PtNb2S6 in #1 was studied in rev-vdW-DF2, where its volume equals 19 Å³ per atom. Within GGA-PBEsol, KScHfTiO6 in #216 (remark: doubtful) is found to have a hole mass (harmonic mean over directions) of 1.061 m_e. Within GGA-PBEsol, KGaSe2 in #122 is found to have a formation energy of -0.9 eV per atom. Ru3AlCo3 in #160 ([0001] axis strained uniaxially by -3.6%) was studied in r²SCAN (remark: not the ground state), where its net magnetic moment equals 1.1 μB per atom. Within HSE, AgBiS in #1 (at a pressure of 2 GPa) is found to have a volume of 25 Å³ per atom. Within GGA-PBEsol, alpha-NiMoO4 (under biaxial strain of +1.6% in the (100) plane) is found to have a mean electron effective mass of 1.88 electron masses. Within r²SCAN, NiPtAl2 in P4/mmm (on the lattice of RhPtAl2) is found to have a reflectance at 589 nm of 55.95 %, a refractive index at 589 nm of 2.274, an extinction coefficient at 589 nm of 3.151, a refractive index at 193 nm of 1.811 and an extinction coefficient at 193 nm of 1.903. Within GGA-PBEsol, NbFe2 in Fd-3m is found to have a density of states within about 0.2 eV of the Fermi level of 1.367 states/eV per atom, a spin polarisation near the Fermi level of -2.82 %, a shear modulus (Hill average) of 110.6 GPa, a Young's modulus (Hill average) of 282.0 GPa, an elastic constant C11 of 327.0 GPa and an elastic constant C12 of 149.8 GPa. Within r²SCAN, Sc5Hf3C8 in #166 (in the unit cell of Sc5Hf3N8) is found to have a mean distance to the nearest neighbour of 2.242 Å and a mean distance from the C site to its 6 nearest neighbours of 2.253 Å. Within PBEsol+SOC, VWMoSe6 in #156 (in the unit cell of NbWMoSe6) is found to have a density of states within about 0.2 eV of the Fermi level of 0.198 states/eV per atom, a largest spin moment on one atom of 0.851 μB and a largest orbital moment on one atom, in size of 0.001 μB. Hf5Ga3 in #193 (under biaxial strain of +1.6% in the (0001) plane) was studied in SevenNet-0 (machine-learned potential), where its energy relative to the unstrained cell equals 3.994 meV/atom and its mean in-plane stress, positive in tension equals 1.800 GPa. Within r²SCAN, ordered KAu2As0.5P0.5 in #5 (ordered C2 structure) is found to have a calculated band gap of 0.6 eV. Within rSCAN, Cs2TlI3 in #71 is found to have a calculated band gap of 3.8 eV. Within PET-OMat-S+D3(BJ) (machine-learned potential), ilmenite ZnSnO3 ([0001] axis strained uniaxially by +0.5%) is found to have a volume of 12 Å³ per atom. Within SevenNet-l3i5 (machine-learned potential), Ba2SrTi3O9 in Cm (remark: without LO-TO splitting) is found to have a highest zone-center phonon frequency of 740 cm⁻¹. Cd6S2Se3Te in #8 (under biaxial strain of -1.6% in the (001) plane) was studied in MACE-MPA-0 (machine-learned potential), where its volume equals 30 Å³ per atom. Ta4Ni in I4/m was studied in r²SCAN, where its density of states within about 0.2 eV of the Fermi level equals 1.046 states/eV per atom, its shear modulus (Hill average) equals 46.55 GPa, its Young's modulus (Hill average) equals 129.8 GPa, its elastic constant C11 equals 266.7 GPa, its elastic constant C12 equals 174.8 GPa and its elastic constant C13 equals 173.0 GPa. Within SevenNet-l3i5 (machine-learned potential), Ir3Si4 in #12 is found to have a volume of 16 Å³ per atom. Within GGA-PBEsol, In2Ga2P3As in Pm (-0.75% biaxial strain in the (001) plane) is found to have a volume of 23 Å³ per atom. NbP2 in #191 was studied in r²SCAN, where its volume equals 15 Å³ per atom. Within AM05, AlPO2Se2 in #1 is found to have a calculated smallest direct gap of 2.703 eV. Within MACE-MPA-0 (machine-learned potential), Ba3GeTe4 in P4/mmm (remark: without LO-TO splitting) is found to have a highest zone-center phonon frequency of 133 cm⁻¹. Pt2Ni in #63 (in the unit cell of Ir2Ni) was studied in GGA-PBEsol, where its bulk modulus equals 342 GPa. Mn2Co3NiAu2N in #42 (under biaxial strain of -2.25% in the (001) plane) was studied in HSEsol, where its calculated band gap equals 0.0 eV.